Simulation summary

Calculations on gaseous SiHFI2⁺ (doublet, cation of: fluorodiiodosilane) with ωB97X-D3(BJ) yield a ZPE of 0.372 eV, a harmonic frequency of the softest vibrational mode of 114 cm-1 and an ω_max (harmonic) of 2369 cm-1.
Calculations on Mg on Al's site next to a vacancy of Al in α-Al2O3 (R-3c) (charge -1, spin 1/2, about C1 symmetry, nucleus: Al with 6 O at 1.82 to 1.99 Å, 1.92 Å from the atom with the most spin) with PBEsol on HSE06 geometries (remark: the ground state is unsure) yield a ²⁷Al quadrupolar coupling constant of 3.48 MHz and a N↑ − N↓ in the atom's Voronoi cell of -0.003 electrons.